First-principles data

Q: What does DFT (PBEsol) give for Ti-site Zr (site 2 of 2) in Ti₃Al₄C₆ (space group R-3m) (substitution level 1/12)?
A: The density of states within about 0.4 eV of the Fermi energy is 0.174 states/eV per atom.

Q: What does DFT (LDA) give for an atomically thin sheet of ordered Zr₀.₅Ti₀.₅SeTe (space group P2/m) (thickness 1 layer)?
A: The electron work function is 5.27 eV.

Task: estimate the PBEsol+D3(BJ) result for Cs2KRbMg2Cd2Sb4 (space group Fmm2).
Answer: mixing energy relative to CsRbMgCdSb₂ and CsKMgCdSb₂ in the Pmm2 structure -0.103 meV atom⁻¹

Task: estimate the DFT (r2SCAN) result for a neutral vacancy on the Pb sublattice (site 1 of 4) in Pb₇STe₆ (space group P-1) (28-site supercell).
Answer: average displacement of first-nearest-neighbor atoms away from the defect site -0.032 angstrom and maximum change in position of a host atom 0.233 angstrom

Q: What does DFT (PBEsol) give for a sheet of HfZrS2Se2 (space group Pm) (2 layers)?
A: The IP is 5.83 eV.

Task: estimate the DFT (r2SCAN) result for the GaZn₈Au₆(0001) surface (space group R-3) (10.7 Å thick film).
Answer: surface energy per unit area 1.04 J m⁻²

Task: estimate the rVV10 result for Sn₂HfS₂Se₄ (space group C2/m) (remark: without LO-TO splitting).
Answer: highest phonon wavenumber at q = 0 (without LO–TO splitting) 278 cm⁻¹

Task: estimate the PBEsol+SOC result for the Pd₃K₂Te₄(110) surface (space group Fmmm) (11.4 Å thick film).
Answer: CBM depth below vacuum 4.17 eV